First-principles data

1. Y$_{4}$Zn (C2/m): DFT (r2SCAN) avg. Bader vol. (Y) 27.6 Å^3, avg. Bader vol. (Zn) 33.9 Å^3
2. Li$_{14}$Mn$_{2}$Se$_{9}$ (P$\bar{3}$): DFT (r2SCAN) avg. Bader vol. (Li) 3.8 Å^3, avg. Bader vol. (Mn) 14.9 Å^3, avg. Bader vol. (Se) 45.3 Å^3